Simulation summary

Crystal  Symmetry  Theory  Static relative permittivity
half-Heusler HfPtGe  F-43m, #216  PBEsol  20.3